DFT results

r2SCAN+rVV10 gives the band of the Zn-O stretch of O bonded to Hf and Zn (one mode per cell) at the reacting site after the step Zn-O-H* + Hf(NMe2)4 → Zn-O-Hf(NMe2)3* + HNMe2 (earlier: ZnMe2 binds at O-H and loses Me as CH4, then H2O replaces the grafted group's Me with OH, releasing CH4) on α-cristobalite SiO2(101) with 4.9 single silanols per nm² (1.6 nm² cell) (remark: not checked against measurements; the product may have lower forms) an infrared band strength per cell for out-of-plane polarisation of 27 km/mol.